Calculations on monoclinic AsCuLi<sub>2</sub>S<sub>4</sub> (Pc) with GGA-PBEsol yield a formation energy of -0.63 eV per atom.